Calculated properties

Formula  Space group  System  Functional  Remark  Result
TaVN₂ (tantalum vanadium nitride)  #156  at 1.5 gigapascals  CHGNet 0.3.0 (machine-learned potential)  -  volume 11.9 Å³ per atom
WTiCN  #164  biaxial ε_∥ = +0.75%, (0001) plane  r2SCAN meta-GGA  -  density of states at the Fermi level 0.652 states/eV per atom
Ga2Al3P2As3  Cm  -  DFT (PBE)  -  lattice constant a 20.74 Å; lattice constant b 3.994 Å; lattice constant c 5.637 Å; density 3.748 g/cm³; mean distance to the nearest neighbour 2.418 Å; β of the conventional cell 105.8 °
Ti₄Mo₂BN  #164  lattice parameters set to Zr₄Mo₂BN values  DFT (PBE)  -  mean distance to the nearest neighbour 2.441 Å; mean distance from the Ti site to its 3 nearest neighbours 2.249 Å
ordered Ge₀.₂₅Si₀.₇₅  #8  uniaxial strain ∥ [001]: +1%  RPBE  -  hole mass (harmonic mean over directions) 0.263 m_e
C36 NbCo₂  -  at 20 gigapascals  r2SCAN meta-GGA  -  change in volume -6.554 %
Sc₂GaN₃ (scandium gallium nitride)  #164  uniaxial strain ∥ [112̄0]: -0.8%  DFT (PBEsol)  -  mean transverse strain 0.214 %
TiSi  Cmmm  +1% biaxial strain in the (001) plane  DFT (PBE)  without LO-TO splitting  top optical phonon 350 cm⁻¹